DFT results

K2RbBiF6 (R3) / SevenNet-l3i5 (machine-learned potential) / elastic Debye temperature: 204.1 K
LaTi₂PdIr (I4mm, no. 107) / vdW-DF-cx / calculated band gap: 0.00 eV
BaAu₂ (P6/mmm, no. 191) / MS-B86bl / density of states within about 0.2 eV of the Fermi level: 0.352 states/eV per atom
KLiSnS2 (C2/m), at 3 GPa / DFT (LDA) / calculated smallest direct gap: 1.540 eV
TiRhSn (P6₃/mmc, no. 194) / DFT-r2SCAN / density: 8.907 g/cm³ / mean distance to the nearest neighbour: 2.685 Å / lattice constant a: 4.572 Å / lattice constant c: 5.549 Å / mean distance from the Sn site to its 11 nearest neighbours: 2.851 Å
SrCaPb₂TeSe₂S (Pm, no. 6) / PET-OMat-S (machine-learned potential) / formation energy: -1.22 eV/atom
SrCaO₂ (P4/mmm, no. 123) / DFT-r2SCAN / calculated band gap: 3.86 eV
CeLiGe (P6₃/mmc, no. 194) / HISS (remark: doubtful: the run may have ended in a false, metastable or unconverged electronic or spin state) / density of states within about 0.2 eV of the Fermi level: 1.005 states/eV per atom / spin polarisation near the Fermi level: 93.61 % / largest spin moment on one atom: 0.923 μB
Al₃PAs₂ (P6₃mc, no. 186), under uniaxial strain of -2% in the [11̄00] direction / DFT-r2SCAN / lowest optical phonon at the zone centre (negative if imaginary): 47.78 cm⁻¹ / mean lattice thermal conductivity at 300 K: 54.37 W/(m K) / lattice thermal conductivity across the c axis at 300 K: 61.90 W/(m K) / lattice thermal conductivity along the c axis at 300 K: 39.30 W/(m K) / mean lattice thermal conductivity at 300 K with a single isotope of each element: 54.37 W/(m K)
Rh₂PtCuAl₄ (C222, no. 21) / vdW-DF3-opt1 / calculated band gap: 0.00 eV
CaCuF₆ (R3̄, no. 148) / DFT-r2SCAN (remark: without LO-TO splitting) / highest zone-center phonon: 571 cm-1
WMn₂Pt (P4/mmm, no. 123) / optB88-vdW / magnetic moment: 0.48 μB/atom